DFT results

Q: What does HSE06 give for AuIn2 in Fm-3m?
A: The T$_{Debye}$ is 175 K.
In the lab, it shows a Debye temperature of 187 K.